First-principles data

ωB97M-V/SMD//B3LYP-D4 gives the intermediate minimum along the reaction coordinate for Si–O scission by H₃PO₄ in the water-solvated SiO₂ model cluster Si(OSiH₃)₂(OH)-OSiH₃ (3 further explicit waters, etchant at 1 mol/L, associative path; at this point: adduct) a Si-O WBO (bond to leaving group) of 0.33, an IAO charge on the central Si atom of 1.88 e and an IAO charge on the leaving O of -0.84 e.
ωB97M-V/SMD//B3LYP-D4 gives the third transition state in the aqueous cleavage of the Si-O bond of Si(OH)2F-OSi(OH)3 (a cluster model of SiO2) by H3PO4 with H3O⁺ (3 further explicit waters, etchant at 1 mol/L, its parts already together, associative path; at this point: Si-O breaks) a Si-O WBO (bond to leaving group) of 0.20, an IAO charge on the central Si atom of 1.97 e and an IAO charge on the leaving O of -0.87 e.
ωB97M-V/SMD//B3LYP-D4 gives the intermediate in the aqueous cleavage of the Si-O bond of SiH2(SiH3)-OH (a cluster model of silicon) by F⁻ (3 further explicit waters, etchant at 1 mol/L, associative path; at this point: adduct) a Si-O WBO (bond to leaving group) of 0.52, an IAO charge on the central Si atom of 0.92 e, an IAO charge on the leaving O of -0.92 e and a Wiberg bond order of the new Si–F bond of 0.35.
ωB97M-V/SMD//B3LYP-D4 predicts that the second transition state of attack by aqueous HF with H₃O⁺ on the SiO₂ model cluster Si(OSiH₃)₂(OH)-OSiH₃ (Si–O cleavage pathway) (3 further explicit waters, etchant at 1 mol/L, its parts already together, associative path; at this point: H transfer) has a Si-O WBO (bond to leaving group) of 0.46, an IAO charge on the central Si atom of 1.92 e and an IAO charge on the leaving O of -0.91 e.
ωB97M-V/SMD//B3LYP-D4 gives the third TS of the aqueous SiF₃-OSi(OH)₂F + HF reaction (Si-O bond-breaking pathway, cluster model of SiO₂) (3 further explicit waters, etchant at 1 mol/L, associative path; at this point: H transfer) a Si-O WBO (bond to leaving group) of 0.40, an IAO charge on the central Si atom of 2.00 e and an IAO charge on the leaving O of -0.90 e.
ωB97M-V/SMD//B3LYP-D4 predicts that the third intermediate in the aqueous cleavage of the Si-O bond of SiF3-OSiH3 (a cluster model of SiO2) by water (helped by F⁻) (3 further explicit waters, etchant at 1 mol/L, associative path; at this point: adduct) has a Si-O WBO (bond to leaving group) of 0.47, an IAO charge on the central Si atom of 1.95 e and an IAO charge on the leaving O of -0.97 e.
ωB97M-V/SMD//B3LYP-D4 gives the second transition state in the aqueous cleavage of the Si-O bond of Si(OH)3-OSi(OH)3 (a cluster model of SiO2) by water (helped by H2PO4⁻) (3 further explicit waters, etchant at 1 mol/L, associative path; at this point: Si-O breaks and H transfer) a Si-O WBO (bond to leaving group) of 0.41, an IAO charge on the central Si atom of 1.88 e and an IAO charge on the leaving O of -0.93 e.
ωB97M-V/SMD//B3LYP-D4 gives the third intermediate in the aqueous cleavage of the Si-O bond of Si(OSiH3)F2-OSiH3 (a cluster model of SiO2) by F⁻ (3 further explicit waters, etchant at 1 mol/L, associative path; at this point: adduct) a Si-O WBO (bond to leaving group) of 0.34, an IAO charge on the central Si atom of 1.93 e and an IAO charge on the leaving O of -0.84 e.
ωB97M-V/SMD//B3LYP-D4 gives the first transition state in the aqueous cleavage of the Si-O bond of Si(OH)3-OSiH3 (a cluster model of SiO2) by HF with H3O⁺ (3 further explicit waters, etchant at 1 mol/L, its parts already together, associative path; at this point: Si-F forms and H transfer) a Si-O WBO (bond to leaving group) of 0.64, an IAO charge on the central Si atom of 1.91 e, an IAO charge on the leaving O of -1.04 e and a Wiberg bond index (WBI) for the incipient Si–F bond of 0.27.
ωB97M-V/SMD//B3LYP-D4 gives the first transition state in the aqueous cleavage of the Si-O bond of SiH(OSiH3)2-OSiH3 (a cluster model of hydrogen silsesquioxane) by HF with H3O⁺ (3 further explicit waters, etchant at 1 mol/L, its parts already together, associative path; at this point: Si-F forms and 3 H transfers) a Si-O WBO (bond to leaving group) of 0.73, an IAO charge on the central Si atom of 1.65 e, an IAO charge on the leaving O of -1.01 e and a Wiberg bond index (WBI) for the incipient Si–F bond of 0.21.
ωB97M-V/SMD//B3LYP-D4 gives the second intermediate in the aqueous cleavage of the Si-O bond of SiF3-OB(OH)3⁻ (a cluster model of borosilicate glass) by HF with H3O⁺ (3 further explicit waters, etchant at 1 mol/L, its parts already together, associative path; at this point: adduct) a Si-O WBO (bond to leaving group) of 0.62, an IAO charge on the central Si atom of 2.06 e and an IAO charge on the leaving O of -0.77 e.
ωB97M-V/SMD//B3LYP-D4 gives the intermediate in the aqueous cleavage of the Si-O bond of Si(NHSiH3)2(OH)-OSiH3 (a cluster model of silicon oxynitride) by F⁻ (3 further explicit waters, etchant at 1 mol/L, associative path; at this point: adduct) a Si-O WBO (bond to leaving group) of 0.51, an IAO charge on the central Si atom of 1.81 e, an IAO charge on the leaving O of -1.02 e and a Wiberg bond order of the new Si–F bond of 0.43.
ωB97M-V/SMD//B3LYP-D4 gives the first-formed intermediate in the aqueous reaction of H₂F₃⁻ with the SiO₂ model cluster SiF₃-OSi(OH)₃ that breaks the silicon–oxygen bond (3 further explicit waters, etchant at 1 mol/L, associative path; at this point: adduct) a Si-O WBO (bond to leaving group) of 0.68, an IAO charge on the central Si atom of 2.06 e and an IAO charge on the leaving O of -1.03 e.
ωB97M-V/SMD//B3LYP-D4 predicts that the third transition state in the aqueous cleavage of the Si-O bond of Si(OSiH3)F2-OSiH3 (a cluster model of SiO2) by H3PO4 with H3O⁺ (3 further explicit waters, etchant at 1 mol/L, its parts already together, associative path; at this point: Si-O breaks) has a Si-O WBO (bond to leaving group) of 0.21, an IAO charge on the central Si atom of 2.02 e and an IAO charge on the leaving O of -0.86 e.
ωB97M-V/SMD//B3LYP-D4 predicts that the first transition state in the aqueous cleavage of the Si-O bond of Si(OH)3-OSi(OH)3 (a cluster model of SiO2) by acid hydrolysis with H3O⁺ (1 further explicit water, etchant at 1 mol/L, associative path; at this point: Si-O forms and H transfer) has a Si-O WBO (bond to leaving group) of 0.48, an IAO charge on the central Si atom of 1.91 e, an IAO charge on the leaving O of -0.90 e and a Wiberg bond index (WBI) for the incipient Si–O bond of 0.32.
ωB97M-V/SMD//B3LYP-D4 predicts that TS2 for aqueous Si–O hydrolysis of Si(OH)₃-OSiH₃ (SiO₂ cluster model) by H2O (3 further explicit waters, in pure water, associative path; at this point: 2 H transfers) has a Si-O WBO (bond to leaving group) of 0.56, an IAO charge on the central Si atom of 1.86 e and an IAO charge on the leaving O of -1.04 e.